[PW91] ordered Al4Sb1.5As1.5Bi (Fmm2) (remark: doubtful: it includes the strain energy of another functional's geometry): enthalpy of mixing ΔH_mix from the P-4m2 end members Al4Sb3Bi and Al4As3Bi = 15.59 meV atom⁻¹